an O vacancy with added N near the interface of amorphous Al2O3 on bixbyite In2O3(001) (5.2 Å into the amorphous Al2O3 from interface 1) was studied in TASK (remark: one site in one model; shallow levels aren't counted; the passivant doesn't stay bonded at the defect; the defect moves or rebonds away from this site; includes a wider rearrangement of the stack; a more oxidized form may be more stable; its depth differs with its charge), where its stable charge with the Fermi level at the VBM of bixbyite In2O3 equals 5 e.

An S atom (bonded to 3 O and C) of intact adsorbed MeSO3H on pristine W(110) (adsorption density 0.88 nm⁻²) was studied in r2SCAN on r2SCAN+rVV10 geometries (remark: at best metastable, as a reacted form is lower), where its Bader charge of S (ground state) equals 3.15 e, its Bader charge of S (with the core hole, counting its charge) equals 2.27 e and its adsorbate's gain of Bader electrons with the core hole (which overstates the charge transfer) equals 0.52.

Oxygen interstitial migration in Nb₂N (No. 162) (highest saddle point for diffusion in the (001) plane, O coordinated by 4 Nb) was studied in r2SCAN, where its vibrational energy ħω of O in the fixed host (lower of two modes across the path) equals 34 meV and its vibrational energy ħω of O in the fixed host (higher of two modes across the path) equals 87 meV.

Within RPBE//rev-vdW-DF2, CH₃NC(CH₂)N* → CH₃NC(CH)N* + H*, Al/Cu-terminated θ-CuAl₂(101) (remark: not checked against measurements) is found to have a reaction energy (each species adsorbed separately) of -0.12 eV.

a bilayer of SnSSe (Se-Sn-S from the bottom) on ZrSe2 sliding from AbC AbC to AbC BcA stacking (sites lettered from the bottom, anions in capitals, strained to a common lattice) was studied in HSE06-D3(BJ) on r2SCAN+rVV10 geometries (remark: not checked against measurements), where its change in the electrostatic potential step (vacuum above minus below) equals -60.9 mV and its switchable 2D polarization (half the magnitude of the change in the vertical dipole per area) equals 0.270 pC/m.

Within r2SCAN, a freestanding (100) thin film (t = 1.22 nm) of PtAl (No. 198) (10 atomic layers thick, Al/Pt termination on both sides, each cut 0.92 Å above the adjacent Al/Pt layer, ordered F adsorption on the top side at a coverage of 4.2 atoms/nm²) (remark: this method missed its lab check on elements' work functions) is found to have a work function (mean of the top and bottom faces) of 5.61 eV.

Within ωB97M-V/SMD//B3LYP-D4 with no outer waters, aqueous [Pt(CH3N5)(OH)4(H2O)] (octahedral, singlet, ligand bound by 1 ring N, protonated at ring N; ligand, in any protonation state: 5-aminotetrazolate) is found to have a HOMO energy of -9.498 eV, a LUMO energy (may be a diffuse state) of 0.351 eV, a continuum solvation energy of -171.2 kJ/mol and a dipole moment of 12.47 D.

Within ωB97M-V//r2SCAN+rVV10, the reaction Zr(OCH3)2* + F* + Si(CH3)3(OCH3)(g) → Zr(OCH3)3* + SiF(CH3)3(g) at the added Zr atom (originally bonded to 6 F) on β-ZrF₄(100) with one added ZrF₄ unit (1.54 nm² slab cell) (remark: not checked against measurements) is found to have a reaction energy of the ligand's uptake of -0.42 eV.

A neutral Te atom on As's site in clean AlAs(110) (1.36 nm² cell) was studied in r2SCAN+rVV10, where its Bader charge of the Te atom (in the top atomic layer) equals -1.41 e, its Bader charge of the Te atom (in the second atomic layer) equals -1.51 e, its Bader charge of the Te atom (in the third atomic layer) equals -1.50 e, its Bader charge of the Te atom (in the fourth atomic layer) equals -1.49 e and its Bader charge of the Te atom (in the sixth atomic layer) equals -1.50 e.

Within r2SCAN with HSE06 band edges, Ni on Ga's site in GaAl3P4 (P-43m) (an ordered alloy) (remark: a charge may not be stable; this method missed its lab check) is found to have a lowest stable charge of -2 e.

S in place of Si at the WSi₂(110) (tetragonal) / TiN(111) (N-terminated) coincidence interface (on the most open Si position, 1 solute per 0.71 nm², 4:9 surface-cell ratio, 0.2° in-plane rotation, TiN under 1.2% and 0.4% strain) was studied in r2SCAN (remark: not checked against measurements; an idealized interface, with no sites tried inside the TiN), where its segregation energy from a substitutional site in bulk WSi2 (negative if bound) equals -1.60 eV.

A Ga atom (with a share of the trapped electrons; neighbours O at 1.83, 1.98 and 2.03 Å; nearest metal In at 2.71 Å; 1.55 Å from the defect) at an O vacancy (charge 0; the missing O was bonded to 1 In and 2 Ga; nearest metals In at 1.2 Å, Ga at 1.6 Å, Ga at 3.2 Å, Ga at 3.3 Å and Ga at 3.4 Å) in amorphous In-Ga-Zn-O (In:Ga:Zn = 1:4:1) was studied in LAK on r2SCAN geometries (remark: such values missed their lab check; a learned potential made the glass; includes a lasting rearrangement of the glass), where its quadrupole coupling C_Q of ⁷¹Ga equals -29.3 MHz and its field-gradient asymmetry η equals 0.65.